Computed values

Crystal  Symmetry  Theory  Calculated band gap [eV]
Li5OCl3  P4/mmm  r2SCAN meta-GGA  5.94
CsSn  P42/nmc  HSE06 hybrid DFT  1.58
Na2La2O2Br5  C2/m  HSE06 hybrid DFT  3.64
AgBiCdO4  P2/m  r2SCAN+rVV10  0.00